First-principles data

Calculations on Fe3Se4 (space group R-3) with PBEsol+DMFT yield a largest lasting moment of a d shell in the paramagnet of 0.892 μB and a largest instantaneous moment of a d shell of 1.945 μB.
Calculations on a neutral O vacancy (site 1 of 3) in CaRuBi2O8 (space group P2/m) (24-atom cell) with PBEsol+DMFT yield a largest lasting moment of a d shell in the paramagnet of 0.551 μB and a largest instantaneous moment of a d shell of 1.750 μB.
With PBEsol+DMFT, we obtain for GaNiSc (space group Imma) a largest lasting moment of a d shell in the paramagnet of 0.041 μB, a largest instantaneous moment of a d shell of 1.020 μB and a mass enhancement of the quasiparticles of 1.115.
Calculations on Co2NiRu (space group P4/mmm) with PBEsol+DMFT yield a largest lasting moment of a d shell in the paramagnet of 0.813 μB and a largest instantaneous moment of a d shell of 1.649 μB.
Calculations on NiPt2(0 0 1) surface (space group I4/mmm) (11.0 Å thin film) with PBEsol+DMFT yield a largest lasting moment of a d shell in the paramagnet of 0.398 μB, a largest instantaneous moment of a d shell of 1.081 μB and a mass enhancement of the quasiparticles of 1.437.
With PBEsol+DMFT, we obtain for a neutral Cu vacancy in YCu6O8Cl (space group Fm-3m) (32-atom cell) a largest lasting moment of a d shell in the paramagnet of 0.612 μB and a largest instantaneous moment of a d shell of 0.895 μB.
With PBEsol+DMFT, we obtain for a neutral Te vacancy (site 2 of 8) in MoTe8VW2 (space group P3m1) (36-atom supercell) a largest lasting moment of a d shell in the paramagnet of 1.397 μB and a largest instantaneous moment of a d shell of 2.270 μB.
Calculations on F6HgMn (space group R-3) with PBEsol+DMFT yield a largest lasting moment of a d shell in the paramagnet of 2.961 μB and a largest instantaneous moment of a d shell of 3.109 μB.
Calculations on Cs2F6NaTi (space group Fm-3m) with PBEsol+DMFT yield a largest lasting moment of a d shell in the paramagnet of 0.976 μB and a largest instantaneous moment of a d shell of 1.209 μB.
Calculations on a Bi dopant on a Mn site in Ge2MnTe4 (space group R-3m) (1-in-4 replacement) with PBEsol+DMFT yield a largest lasting moment of a d shell in the paramagnet of 3.737 μB and a largest instantaneous moment of a d shell of 3.869 μB.
With PBEsol+DMFT, we obtain for neutral antisite Hf on the vanadium sublattice in Hf2N3V (space group P-3m1) (24-atom supercell) a largest lasting moment of a d shell in the paramagnet of 1.385 μB and a largest instantaneous moment of a d shell of 2.136 μB.
Calculations on IrMgPtTi(1 0 0) surface (space group I-4m2) (4.1 Å thin film) with PBEsol+DMFT yield a largest lasting moment of a d shell in the paramagnet of 0.103 μB, a largest instantaneous moment of a d shell of 1.558 μB and a mass enhancement of the quasiparticles of 1.070.
Calculations on BaMnRhP2 (space group I-4m2) with PBEsol+DMFT yield a largest lasting moment of a d shell in the paramagnet of 0.573 μB and a largest instantaneous moment of a d shell of 2.062 μB.
With PBEsol+DMFT, we obtain for Cr4GeSe8 (space group R-3m) a largest lasting moment of a d shell in the paramagnet of 3.318 μB and a largest instantaneous moment of a d shell of 3.542 μB.
Calculations on a Se dopant on a Br site in ordered Hf0.5Ti0.5Br3 (space group P-31m) (dopant: Se, 16.7%) with PBEsol+DMFT yield a largest lasting moment of a d shell in the paramagnet of 0.542 μB and a largest instantaneous moment of a d shell of 1.461 μB.
Calculations on Al2NiSc (space group Cmcm) with PBEsol+DMFT yield a largest lasting moment of a d shell in the paramagnet of 0.009 μB, a largest instantaneous moment of a d shell of 0.973 μB and a mass enhancement of the quasiparticles of 1.040.